CaMgAg2Al2 (space group P-3m1) by r²SCAN -> resistivity times mean free path along worst axis 23.2 ×10⁻¹⁶ Ω m²
MgWB4 (space group P6/mmm) by r²SCAN -> mean Bader charge (Mg) 1.67 e, mean Bader charge (W) 1.20 e, mean Bader charge (B) -0.72 e
BaMgAg2 (space group Pmmn) by r²SCAN -> formation energy -0.22 eV/atom
Ti2Ni4GaAl (space group P4/mmm) by r²SCAN -> colour CIELAB (L*) 76, colour CIELAB (a*) -5, colour CIELAB (b*) 4, colour CIELAB (C*) 6